Simulation summary

Calculations on Cu3AsS4 (P-43m) (+1.6% biaxial strain in the (001) plane) with revTPSS yield a computed E_g of 0.00 eV. In the lab, unstrained Cu3AsS4 (phase not stated) shows a band gap of 1.24 eV (298 K).

With HSE06 hybrid DFT, we obtain for GaAlNSb (R3m) a computed E_g of 0.00 eV.

Calculations on CaMg3C6 (Pm) with HSE06 hybrid DFT yield a computed E_g of 2.02 eV.

With mTASK, we obtain for Ba3MgO4 (Pm-3m) a computed E_g of 3.14 eV.